When gaseous SiO2 (name: silicon dioxide) is calculated with ωB97X-D3(BJ), the Si partial atomic charge (Hirshfeld) is 0.81 e and the net charge on each O atom from Hirshfeld population analysis is -0.41 e.
We ran optB88-vdW//rev-vdW-DF2 on an adlayer of PF3 on Co/Si-terminated CoSi2(110) (1.21 nm² cell) (remark: not checked against measurements; at best metastable in rev-vdW-DF2; a forced packing, past saturation) and found that its average adsorption energy per adsorbate at a coverage of 6.6 nm⁻² (negative if bound) is -0.69 eV.
When P21/c HfO2 with 3.12% of the cations replaced by Co, charge-balanced by O vacancies at 1.56% site concentration (relaxed lattice parameters and positions (zero stress), one Hf31CoO63 SQS, no configurational averaging) is calculated with r2SCAN meta-GGA (remark: not checked against measurements), the energy referenced to the polar Pca21 structure is -63.3 meV per formula unit.
When the reaction Si2H6(g) → Si2H5* + H* (dissociative adsorption) at neighbouring atoms of two dimers in one row (bare Ge and bare Ge) on clean Si(001)-(2×1) (cell cross-section 2.36 nm² parallel to the surface) is calculated with r2SCAN+rVV10 (remark: this method missed its lab check on barriers; a state with two lone dangling bonds may have a lower, spin-polarized form), the transition-state energy relative to the adsorbed state is 0.54 eV, the energy of the transition state above the separated reactants is -0.08 eV, the reverse activation energy is 1.71 eV and the overall reaction barrier, maximum energy rise from any state to a subsequent state is 0.54 eV.
When the Si_Hf–O_i pair in monoclinic hafnium(IV) oxide (lowest-energy structure taken separately for each charge) is calculated with DD-r2SCAN (remark: not checked against measurements), the Ω_rel at q = 0 is 6.4 Å³, the biaxial strain coefficient of the formation energy, (001) plane, tensile strain positive, charge state q = 0 is 37 meV/% and the strain derivative of the defect formation energy under uniaxial tension along [100], charge state 0 is 17 meV/%.
We ran r2SCAN+rVV10//rev-vdW-DF2 on MoOCl4 adsorbed on Mo(110) already carrying 5.3 Cl adatoms per square nanometre (1.12 nm² of surface per periodic cell) (remark: the same calculation in rev-vdW-DF2 missed its lab check on clean surfaces; the layer rearranges into a higher form than its reference, and a lower one may exist; it may split as it lands) and found that its ΔE_ads (negative for stable adsorption) is -5.10 eV.
When Fe_i in zinc-blende gallium monoarsenide (charge state +1, 3 unpaired electrons) is calculated with PBEsol (partly with r2SCAN force constants) + T-matrix (remark: not checked against measurements; the defect's scattering is probably a little low; a weak resonance can come from the cell's size; leaves out scattering by the defect's spin or reorientation; rough, as an atom is too loosely held to be harmonic; sensitive to a small gap between the defect's levels), the phonon frequency at the scattering resonance is 0.81 THz.
When gaseous TiF2(NMe2) (name: (dimethylamido)difluorotitanium) is calculated with r2SCAN-D4//ωB97X-D3(BJ) (remark: not checked against measurements; a ground state's spin is unsure), the adiabatic EA is 0.36 eV and the anion VDE is 1.11 eV.
When the reaction Hdmap* → dmap* + H* on Ni/Si-terminated NiSi(010) (axes b < a < c) (Hdmap: 1-dimethylamino-2-propanol, dmap: 1-dimethylamino-2-propoxide) is calculated with optB88-vdW//rev-vdW-DF2 (remark: the same calculation in rev-vdW-DF2 missed its lab check), the barrier height from the adsorbed reactant to the transition state is 0.09 eV and the ETS − E(gas-phase reactant) is -1.32 eV.
We ran r2SCAN+rVV10 on a vacant O site near the amorphous Al2O3/monolayer MoS2 interface (1.5 Å into the amorphous Al2O3 from interface 1, total charge 0, reaction: the O vacancy + H2 → 2 H on its cations) (remark: one path at one site in one model; an end point may not be fully relaxed; may include a change elsewhere in the stack; more than one step, with one saddle converged; only H's modes are counted, with one too many at the saddle; not checked against measurements) and found that its zero-point energy correction to the forward activation energy, with hydrogen is -0.112 eV, its zero-point vibrational energy (ZPVE) correction to the forward barrier height, deuterium case is -0.079 eV, its ZPE correction to the reverse activation energy (H) is -0.144 eV, its ΔE_ZPE,rev (D) is -0.102 eV, its zero-point energy of the products minus that of the reactants, with hydrogen is 0.032 eV and its ΔE_ZPE (reaction, D) is 0.023 eV.
We ran rev-vdW-DF2//r2SCAN+rVV10 on the reaction SiH3CH3(g) → SiH3* + CH3* (dissociative adsorption) at two bonded surface atoms (bare Si and bare Si) on otherwise H-terminated Si(110) (cell cross-section 1.25 nm² parallel to the surface) (remark: r2SCAN+rVV10 missed its lab check on barriers) and found that its transition-state energy relative to the adsorbed state is 1.32 eV, its energy of the transition state above the separated reactants is 0.84 eV, its reverse activation energy is 2.97 eV and its overall reaction barrier, maximum energy rise from any state to a subsequent state is 1.32 eV.
We ran harmonic transition-state theory on RPBE//rev-vdW-DF2 on the reaction Ru(CH2CHCHCH2)(PhEt)* → Ru(CH2CHCHCH2)* + PhEt* on Ru(0001) precovered with 7.5 NH per nm² (1.59 nm² cell, PhEt: ethylbenzene) (remark: the saddle is mainly another motion than the bond's breaking; may be too fast, as any rise to the separated fragments isn't counted) and found that its log10 of the reactive uptake coefficient at 300 °C, excluding site blocking by the layer is -31.8.
We ran r2SCAN+rVV10//rev-vdW-DF2 on AlHCp adsorbed on Al/Ir-terminated IrAl(110) (remark: the same calculation in rev-vdW-DF2 missed its lab check) and found that its E_form (ref. Al(s), CH4(g), H2(g)) is 3.44 eV.
When an unsaturated bond on a Ga atom bonded to three N atoms, close to the interface of SiO2 on the polar faces of GaN (0.7 Å into the GaN from interface 1, the Ga face, (0001), of GaN against SiO2, total charge 0, reaction: Ga• + H2 → Ga-H + H) is calculated with LC-ωPBE + transition-state theory with a kT/h prefactor (remark: one path at one site in one model; the released atom ends up bonded, not free; an end point may not be fully relaxed; not checked against measurements), the lg(kf/s⁻¹), ZPE-corrected, at 125 °C is 2.8, the lg(kf/s⁻¹), ZPE-corrected, at 400 °C is 7.2, the log10 k_−1 (k_−1 in s⁻¹, reverse step, ZPE-corrected) at 125 °C is 8.7 and the log10 k_−1 (k_−1 in s⁻¹, reverse step, ZPE-corrected) at 400 °C is 10.6.
When isolated Re atom on defective free-standing ML 1H-MoS2 (one V_S, upper S sublayer) (relaxed adsorption geometry, approach from above) is calculated with r2SCAN+rVV10 (remark: this method missed its lab check), the atom height above the monolayer mid-plane is 1.87 Å.
When an O atom (bonded to 1 In, 1 Ga and 1 Zn; 3.33 Å from the defect) at an O vacancy holding one H (charge -1; as H on metal; the missing O was bonded to 2 In and 1 Zn; nearest metals Zn at 1.4 Å, Ga at 1.5 Å, In at 2.4 Å, Zn at 2.9 Å and Zn at 3.5 Å) in amorphous InGaZnO4 (cooled at 3 K/ps) is calculated with r2SCAN meta-GGA (remark: such values missed their lab check; a learned potential made the glass; metals trap two of the electrons, and in HSE06 such forms are almost never as stable as charge +1), the electric quadrupole coupling constant C_Q of the O-17 nucleus is 5.19 MHz and the asymmetry parameter η of the electric field gradient tensor is 0.51.
We ran r2SCAN with HSE06 band edges on Ni on Ti's site in anatase TiO2 (I41/amd) (with the pure elements as reservoirs) (remark: not checked against measurements) and found that its midgap formation energy is 8.34 eV and its q minimizing the formation energy E_f(q) at EF = Eg/2 above the VBM is -1 e.
We ran transition-state theory on HSE06-D3(BJ)//r2SCAN+rVV10 on the reaction SiMe3(NMe2) → SiMe3* + NMe2* (SiMe3(NMe2) = (dimethylamino)trimethylsilane) on Mo native oxide, modeled as a-MoO3 with 4.1 OH/nm² (at a gas pressure of 10 Pa, in a 1.46 nm² simulation cell) (remark: r2SCAN+rVV10 missed its lab check on sticking probabilities; a lower, reacted state exists; an electron probably moves on adsorption; one patch of a glass that a learned potential made; the adsorbed molecule is an ion; with estimated vibrations) and found that its common logarithm of the forward reaction rate coefficient (per second, from the adsorbed state) at 250 °C is -0.2.
When the aqueous equilibrium [Sb(OH)3] + H2O ⇌ [Sb(OH)4]⁻ + H⁺ is calculated with PBE0-D3(BJ)/SMD//B3LYP-D4 with no outer waters and a literature proton hydration energy (remark: the same calculation in ωB97M-V/SMD missed its lab check; the method's mean absolute error on like measurements is 4.1 log units), the pK_a at 25 °C is 17.9.
We ran RPBE on Al on Ni's site in Ni (Fm-3m) (remark: this method missed its lab check) and found that its trace of the relaxation volume tensor is 1.7 Å³, its dE_f/dε for biaxial strain in the (111) plane, tension positive is -26 meV/% and its strain derivative of the defect formation energy under uniaxial tension along [100] is -5 meV/%.
When NMe3 adsorbed on bare cubic TaN(100), distorted (coverage 0.65 × 10¹⁴ cm⁻², molecular state) is calculated with rev-vdW-DF2 (remark: the same calculation in r2SCAN+rVV10 missed its lab check; the thin slab distorts; the surface is metastable, as it has a lower form), the binding energy to the surface (negative if bound) is -1.27 eV.
We ran r2SCAN+rVV10//rev-vdW-DF2 on the dissociation of adsorbed CH2OH into adsorbed CHOH and H on Co(0001) (remark: the same calculation in rev-vdW-DF2 missed its lab check) and found that its barrier height from the adsorbed reactant to the transition state is 0.59 eV.
We ran r2SCAN meta-GGA on one added water molecule (whole or as two hydroxyls) in amorphous In-Ga oxide (In:Ga = 1:2) (at a site beside a void where it rests at charge 0 as two hydroxyls, with O bonded to Ga at 1.92 Å, Ga at 2.12 Å, In at 2.48 Å, and O bonded to Ga at 1.98 Å, Ga at 1.98 Å) (remark: a learned potential made the glass; not checked against measurements, and a related check on crystals missed; one site in one model) and found that its energy of two hydroxyls relative to the intact molecule is -1.14 eV.
We ran r2SCAN-D4//ωB97X-D3(BJ) on the gas-phase dissociative electron attachment e⁻ + AuCl(CNMe) → Au(CNMe)⁻ (as loosely held pieces) + Cl (CNMe: methyl isocyanide) (remark: not checked against measurements) and found that its reaction threshold energy from thermochemistry at 0 K is 3.33 eV.
We ran r2SCAN-D4//ωB97X-D3(BJ) on the gas-phase dissociation Me2SO → CH3SO + CH3 (parent molecule: dimethyl sulfoxide) (remark: not checked against measurements) and found that its D_0 is 1.99 eV.
We ran r2SCAN meta-GGA on Pt_i in beta-trisilicon tetranitride (charge 0, atom: N with 3 Si at 1.76 to 1.77 Å and 1 Pt at 2.37 Å, 2.4 Å from the defect) and found that its net Bader charge on N in the ground state is -2.23 e and its Δq_Bader(N) relative to the pristine bulk is 0.08 e.
When an O atom (bonded to 1 In and 3 Zn; to 1 In and 2 Zn without the defect; 3.61 Å from the defect) at an O vacancy holding two H (charge 0; as two H on metals; the missing O was bonded to 4 In; nearest metals In at 2.3 Å, In at 2.6 Å, In at 2.6 Å, In at 2.8 Å and Zn at 3.0 Å) in amorphous In-Zn oxide (In:Zn = 1:2) is calculated with LAK on r2SCAN geometries (remark: such values missed their lab check; a learned potential made the glass), the electric quadrupole coupling constant C_Q of the O-17 nucleus is -1.21 MHz.
When the reaction PtCl2(CO)2(g) + e⁻ → PtCl2(CO)⁻(g) + CO⁺(g) + e⁻ is calculated with r2SCAN-D4//ωB97X-D3(BJ) (remark: not checked against measurements), the reaction threshold energy from thermochemistry at 0 K is 12.64 eV.
When the etch step (*O)SiF3 + MeOH(g) → *OH + SiF3(OCH3)(g) (MeOH breaking the last Si-O back bond; once the site has reacted with 2 HF) on amorphous SiO2 with 4.1 OH per nm² (at the Si that starts bonded to F at 1.56, F at 1.57, F at 1.57 and O at 1.60 Å, whose 1.60 Å bond breaks, 1.45 nm² cell) is calculated with r2SCAN+rVV10 (remark: not checked against measurements; a better way to the gas may need less; one patch of a glass that a learned potential made; one site of one small amorphous model; the surface is metastable, as it has a lower form), the desorption energy E_des of the volatile product is 0.68 eV.
When the reaction Hf(OiPr)4 → Hf(OiPr)3* + OiPr* (Hf(OiPr)4 = tetraisopropoxohafnium) on OH-covered wurtzite CoO(0001) (5.7 bridging OH/nm²) as a model for the native oxide on Co (at a gas pressure of 10 Pa, in a 1.40 nm² simulation cell) is calculated with transition-state theory on rev-vdW-DF2//r2SCAN+rVV10 (remark: this method missed its lab check on sticking probabilities; includes a rearrangement of the surface; the saddle may be that of another motion; this method nearly closes the oxide's gap; with estimated vibrations), the common logarithm of the forward reaction rate coefficient (per second, from the adsorbed state) at 250 °C is 5.2.
When S segregant at the Σ11 (113)[1-10] STGB in fcc Rh (on a Rh site at a distance of 1.6 Å from the grain boundary plane, 1 solute atom per 0.84 nm² of boundary) is calculated with r2SCAN meta-GGA (remark: this method missed its lab check), the energy of the segregated solute minus that of the solute on a substitutional site in bulk Rh is -0.23 eV.
When an adlayer of atomic H on Si-terminated tetragonal MoSi2(112) (1.24 nm² cell) is calculated with r2SCAN+rVV10//rev-vdW-DF2 (remark: not checked against measurements), the mean energy of formation per adsorbate from H2(g) at 0.8 per nm² is -0.63 eV, the mean energy of formation per adsorbate from H2(g) at 2.4 per nm² is -0.54 eV, the mean energy of formation per adsorbate from H2(g) at 4.8 per nm² is -0.44 eV, the mean energy of formation per adsorbate from H2(g) at 7.3 per nm² is -0.41 eV, the mean energy of formation per adsorbate from H2(g) at 9.7 per nm² is -0.41 eV and the mean energy of formation per adsorbate from H2(g) at 12.1 per nm² is -0.31 eV.